[the study of a defect in HSE06 (with r2SCAN+rVV10's lattice and size correction)] MgZn2Te3 (Cc), Bi on Mg's site: defect's donor level by HSE06, below the conduction-band bottom = 0.93 eV, defect's acceptor level by HSE06, above the valence-band top = 2.05 eV, defect's deepest level by HSE06, from the nearer band edge = 0.93 eV
[the study of a defect in HSE06 (with r2SCAN's lattice and size correction)] Lu6WO12 (R-3, No. 148), Nb-for-Lu substitution (NbLu): defect's donor level by HSE06, below the conduction-band bottom = 0.12 eV, defect's deepest level by HSE06, from the nearer band edge = 1.18 eV
[a hydrogen-like model (on r2SCAN's band mass)] Be2Ge2As3P (C2), Sb on Be's site (remark: a hydrogen-like estimate): defect's donor level by HSE06, below the conduction-band bottom = 0.04 eV
[the study of a defect in HSE06 (with r2SCAN+rVV10's lattice and size correction)] alpha-MoO3, interstitial C atom (C_i): defect's donor level by HSE06, below the conduction-band bottom = 0.71 eV, defect's deepest level by HSE06, from the nearer band edge = 1.63 eV
[a hydrogen-like model (on r2SCAN+rVV10's band mass)] Bi2Se3 (R-3m, No. 166), Zr-for-Bi substitution (ZrBi) (remark: a hydrogen-like estimate): defect's donor level by HSE06, below the conduction-band bottom = 0.00 eV, defect's deepest level by HSE06, from the nearer band edge = 0.00 eV
[the study of a defect in HSE06 (in r2SCAN's lattice)] Ga7AlP8 (F-43m), Mo on Ga's site: defect's donor level by HSE06, below the conduction-band bottom = 1.25 eV, defect's acceptor level by HSE06, above the valence-band top = 1.52 eV, defect's deepest level by HSE06, from the nearer band edge = 1.02 eV
[a hydrogen-like model (on r2SCAN+rVV10's band mass)] zinc-blende InAs (F-43m, No. 216), Ge-for-In substitution (GeIn) (remark: a hydrogen-like estimate): defect's donor level by HSE06, below the conduction-band bottom = 0.00 eV, defect's deepest level by HSE06, from the nearer band edge = 0.00 eV
[the study of a defect in HSE06 (with r2SCAN's lattice and size correction)] Mg2InSbN4 (Pmn2_1, No. 31), Cr-for-Sb substitution (CrSb): defect's donor level by HSE06, below the conduction-band bottom = 0.79 eV, defect's deepest level by HSE06, from the nearer band edge = 0.79 eV
[the study of a defect in HSE06 (with r2SCAN+rVV10's lattice and size correction)] Mg2CdSe3 (Cc, No. 9), Cr-for-Cd substitution (CrCd): defect's donor level by HSE06, below the conduction-band bottom = 2.17 eV, defect's acceptor level by HSE06, above the valence-band top = 2.64 eV, defect's deepest level by HSE06, from the nearer band edge = 0.72 eV
[the study of a defect in HSE06 (with r2SCAN's lattice and size correction)] Lu3Ga5O12 (Ia-3d), Br on O's site: defect's donor level by HSE06, below the conduction-band bottom = 0.38 eV, defect's acceptor level by HSE06, above the valence-band top = 4.87 eV, defect's deepest level by HSE06, from the nearer band edge = 0.38 eV
[a hydrogen-like model (on r2SCAN's band mass)] Al2BiAs (I-42d, No. 122), Se-for-Bi substitution (SeBi) (remark: a hydrogen-like estimate): defect's donor level by HSE06, below the conduction-band bottom = 0.01 eV, defect's deepest level by HSE06, from the nearer band edge = 0.01 eV
[the study of a defect in HSE06 (with r2SCAN+rVV10's lattice and size correction)] BiSbTe3 (P2/m, No. 10), interstitial Ni atom (Ni_i): defect's donor level by HSE06, below the conduction-band bottom = 0.20 eV, defect's deepest level by HSE06, from the nearer band edge = 0.20 eV
[a hydrogen-like model (on r2SCAN+rVV10's band mass)] HfSe2 (P-3m1), Br on Se's site (remark: a hydrogen-like estimate): defect's donor level by HSE06, below the conduction-band bottom = 0.01 eV, defect's deepest level by HSE06, from the nearer band edge = 0.01 eV
[the study of a defect in HSE06 (in r2SCAN's lattice)] Ag3Cu3P2S8 (P1, No. 1), interstitial C atom (C_i): defect's donor level by HSE06, below the conduction-band bottom = 2.04 eV, defect's acceptor level by HSE06, above the valence-band top = 1.28 eV, defect's deepest level by HSE06, from the nearer band edge = 1.15 eV
[the study of a defect in HSE06 (with r2SCAN's lattice and size correction)] BaTa2O6 (P-31m, No. 162), La-for-Ba substitution (LaBa): defect's donor level by HSE06, below the conduction-band bottom = 1.09 eV, defect's acceptor level by HSE06, above the valence-band top = 4.88 eV, defect's deepest level by HSE06, from the nearer band edge = 1.09 eV
[the study of a defect in HSE06 (with r2SCAN+rVV10's lattice and size correction)] InGaAsP (R3m), Nb on In's site: defect's donor level by HSE06, below the conduction-band bottom = 0.31 eV, defect's deepest level by HSE06, from the nearer band edge = 0.31 eV